Simulation summary

| crystal | symmetry | theory | result |
|---|---|---|---|
| NbMnB3 | Cmcm | r2SCAN meta-GGA | Mn quadrupolar coupling constant CQ (absolute value) 26.6 MHz; maximum manganese nuclear quadrupole resonance (NQR) frequency 7.86 MHz |
| monoclinic LiFr₃F₄ | C2/m | r2SCAN meta-GGA | mean atoms-in-molecules (AIM) basin volume for Fr 38.8 Å3; mean atoms-in-molecules (AIM) basin volume for Li 3.0 Å3; mean atoms-in-molecules (AIM) basin volume for F 17.9 Å3 |